## ordered Cd₀.₅Hg₀.₅Te (P4̄m2, no. 115), substitutional Se on the Te site (Se_Te), 1 in every 16 substituted
r2SCAN meta-GGA results
lattice constant a: 4.628 Å
lattice constant c: 6.531 Å
mean distance from the doped site to its 4 nearest neighbours: 2.707 Å
change in volume per atom: -1.163 %

## TiNbSi4 (F222), Hf substituting for Ti, 1 in 6
DFT (PBEsol) results
lattice constant a: 4.806 Å
lattice constant b: 8.276 Å
lattice constant c: 8.595 Å
mean distance from the doped site to its 14 nearest neighbours: 2.867 Å
change in volume per atom: 1.064 %

## CaMg₂As₂ (P3̄m1, no. 164), substitutional Sn on the As site (Sn_As), 1 in every 12 substituted
DFT (PBEsol) results
lattice constant a: 4.366 Å
lattice constant c: 7.079 Å
mean distance from the doped site to its 7 nearest neighbours: 2.928 Å
change in volume per atom: 1.859 %

## PtPd₂ (I4/mmm, no. 139)
DFT (PBE) results
lattice constant a: 2.796 Å
lattice constant c: 11.79 Å
density: 14.69 g/cm³
mean distance to the nearest neighbour: 2.788 Å
shortest distance between two atoms: 2.788 Å

## NbMo (Cmm2, no. 35)
r2SCAN meta-GGA results
lattice constant a: 3.214 Å
lattice constant b: 4.583 Å
lattice constant c: 13.61 Å

## InAl2P2As (P3m1), Cd substituting for In, 11.1% Cd
r2SCAN meta-GGA results
lattice constant a: 3.991 Å
lattice constant c: 9.940 Å
mean distance from the doped site to its 4 nearest neighbours: 2.552 Å
change in volume per atom: -0.299 %

## MoNiP (P6̄2m, no. 189), substitutional S on the P site (S_P) (3-fold site), 1 in every 9 substituted
DFT (PBE) results
lattice constant a: 5.859 Å
lattice constant c: 3.743 Å
mean distance from the doped site to its 3 nearest neighbours: 2.238 Å
change in volume per atom: -0.017 %

## Hf₂GeSiO₈ (I4̄, no. 82), substitutional In on the Hf site (In_Hf) (site 1 of 2), 1 in every 4 substituted
DFT (PBE) results
lattice constant a: 4.846 Å
lattice constant c: 10.76 Å
mean distance from the doped site to its 8 nearest neighbours: 2.296 Å
change in volume per atom: 1.804 %

## ordered Ta₀.₅Nb₀.₅Al₃ (P4/mmm, no. 123), substitutional Zn on the Al site (Zn_Al) (next to 8 Al and 4 Ta), dopant: Zn, 4.17%
DFT (PBE) results
lattice constant a: 3.854 Å
lattice constant c: 8.615 Å
mean distance from the doped site to its 12 nearest neighbours: 2.827 Å
change in volume per atom: -0.019 %

## rutile TiO₂, substitutional Ga on the Ti site (Ga_Ti), biaxial ε∥ = +1.2% on (001), doping level 1/8
DFT (PBEsol) results
lattice constant a: 4.649 Å
lattice constant c: 2.926 Å
mean distance from the doped site to its 6 nearest neighbours: 1.996 Å
change in volume per atom: 0.169 %

## ordered In₀.₅Ga₀.₅Te (R3m, no. 160)
PBE+D3(BJ) results
lattice constant a: 4.258 Å
lattice constant c: 24.74 Å
density: 5.639 g/cm³
mean distance to the nearest neighbour: 2.703 Å
mean distance from Te to its 3 nearest neighbours: 2.784 Å

## PtNiSi₂ (Pmn2₁, no. 31), substitutional Pd on the Ni site (Pd_Ni), with 25% palladium and -3.6% equibiaxial strain parallel to (010) in the ordered crystal's frame
DFT (PBE) results
lattice constant a: 3.395 Å
lattice constant b: 5.720 Å
lattice constant c: 5.627 Å
mean distance from the doped site to its 10 nearest neighbours: 2.650 Å
change in volume per atom: 1.732 %

## Cr₃CuC (Pm3̄m, no. 221)
DFT (PBEsol) results
lattice constant a: 3.774 Å
density: 7.156 g/cm³
mean distance to the nearest neighbour: 2.043 Å
mean distance from C to its 6 nearest neighbours: 1.887 Å

## In₂CS (P3m1, no. 156), substitutional Ti on the In site (Ti_In) (3-fold site), with 12.5% titanium and +1% equibiaxial strain parallel to (0001) in the ordered crystal's frame
DFT (PBEsol) results
lattice constant a: 3.828 Å
lattice constant c: 6.510 Å
mean distance from the doped site to its 3 nearest neighbours: 2.103 Å
change in volume per atom: -1.213 %

## Ga₂AlP₂As (P3m1, no. 156)
DFT (PBEsol) results
lattice constant a: 3.903 Å
lattice constant c: 9.567 Å
density: 3.991 g/cm³
mean distance to the nearest neighbour: 2.371 Å
shortest distance between two atoms: 2.350 Å

## ε-MoO₃, substitutional vanadium on the Mo site, 1 in every 8 substituted
rev-vdW-DF2 results
lattice constant a: 3.847 Å
lattice constant b: 3.699 Å
lattice constant c: 7.314 Å
mean distance from the doped site to its 4 nearest neighbours: 1.796 Å
change in volume per atom: -0.697 %

## NaCoF4 (Cmmm), O substituting for F (next to 1 Co), 25% O
DFT (PBEsol) results
lattice constant a: 6.778 Å
lattice constant b: 7.083 Å
lattice constant c: 3.099 Å
mean distance from the doped site to its nearest neighbour: 1.608 Å
change in volume per atom: -2.787 %

## PbPTe₃, substitutional Se on the P site (Se_P) in a sheet, 1 in every 6 substituted
r2SCAN meta-GGA results
lattice constant a: 7.495 Å
height between the outermost atoms: 3.869 Å
mean distance from the doped site to its 4 nearest neighbours: 2.736 Å
change in area per atom: 0.825 %

## In₈P₃As₂Sb₃ (Pm, no. 6), substitutional Pb on the In site (Pb_In) (next to 2 As, 1 P and 1 Sb), dopant: Pb, 6.25%
r2SCAN meta-GGA results
lattice constant a: 7.651 Å
lattice constant b: 8.814 Å
lattice constant c: 7.601 Å
mean distance from the doped site to its 4 nearest neighbours: 2.842 Å
change in volume per atom: 1.238 %

## SnBi₂Sb₂Te₇ (P3̄m1, no. 164), substitutional Si on the Sb site (Si_Sb), dopant: Si, 16.7%
PBE+D3(BJ) results
lattice constant a: 4.317 Å
lattice constant c: 23.51 Å
mean distance from the doped site to its 6 nearest neighbours: 2.917 Å
change in volume per atom: -1.935 %

## post-perovskite CaRhO₃, substitutional N on the O site (N_O) (4-fold site), dopant: N, 16.7%
r2SCAN meta-GGA results
lattice constant a: 3.126 Å
lattice constant b: 9.829 Å
lattice constant c: 7.268 Å
mean distance from the doped site to its 2 nearest neighbours: 1.818 Å
change in volume per atom: 0.157 %

## Ta₃Pb (Pm3̄n, no. 223), substitutional Nb on the Ta site (Nb_Ta), 1 in every 24 substituted
DFT (PBEsol) results
lattice constant a: 5.309 Å
mean distance from the doped site to its 14 nearest neighbours: 3.088 Å
change in volume per atom: 0.011 %

## SnSe₂ (I4̄2d, no. 122), substitutional P on the Se site (P_Se), 1 in every 20 substituted
DFT (PBE) results
lattice constant a: 6.215 Å
lattice constant c: 10.56 Å
mean distance from the doped site to its 2 nearest neighbours: 2.549 Å
change in volume per atom: -1.782 %

## Ba₂Bi₂O₂Se₃ (C2/m, no. 12), substitutional P on the Se site (P_Se) (6-fold site), 1 in every 9 substituted
DFT (PBEsol) results
lattice constant a: 13.92 Å
lattice constant b: 4.143 Å
lattice constant c: 9.746 Å
mean distance from the doped site to its 2 nearest neighbours: 2.722 Å
change in volume per atom: -0.942 %

## Cu₃Sn (P6₃/mmc, no. 194)
DFT (PBE) results
lattice constant a: 5.605 Å
lattice constant c: 4.308 Å
density: 8.765 g/cm³
mean distance to the nearest neighbour: 2.649 Å
shortest distance between two atoms: 2.611 Å
measured: Cu3Sn (orthorhombic Cu3Ti type, Pmmn): density 8.9 g/cm³

## Pt₄TeS₃Se₄ (P3, no. 143)
DFT (PBEsol) results
lattice constant a: 7.437 Å
lattice constant c: 4.921 Å

## AlAs (Cmc2₁, no. 36), substitutional Sn on the Al site (Sn_Al), biaxial ε∥ = -1% on (101̄0), doping level 1/16
DFT (PBEsol) results
lattice constant a: 3.971 Å
lattice constant b: 7.080 Å
lattice constant c: 6.527 Å
mean distance from the doped site to its 4 nearest neighbours: 2.658 Å
change in volume per atom: 1.321 %

## HfNbCN (R3m, no. 160), substitutional Si on the C site (Si_C), biaxial ε∥ = +1.5% on (0001), doping level 1/7
DFT (PBEsol) results
lattice constant a: 3.211 Å
lattice constant c: 15.73 Å
mean distance from the doped site to its 6 nearest neighbours: 2.450 Å
change in volume per atom: 2.101 %

## Ag₂PdP₂O₇ (C2/c, no. 15), substitutional N on the O site (N_O) (site 2 of 4), 1 in every 14 substituted
DFT (PBE) results
remark: doubtful
lattice constant a: 16.54 Å

## TiAuCu₂ (P4/mmm, no. 123)
DFT (PBEsol) results
lattice constant a: 3.151 Å
lattice constant c: 5.698 Å
density: 10.91 g/cm³
mean distance to the nearest neighbour: 2.634 Å
shortest distance between two atoms: 2.622 Å

## Ti6AlSiC4 (P-6m2)
r2SCAN meta-GGA results
lattice constant a: 3.069 Å
lattice constant c: 18.14 Å

## ScInO3 (R3c)
DFT (PBEsol) results
lattice constant a: 5.397 Å
lattice constant c: 14.40 Å
density: 5.701 g/cm³
mean distance to the nearest neighbour: 2.070 Å
shortest distance between two atoms: 2.057 Å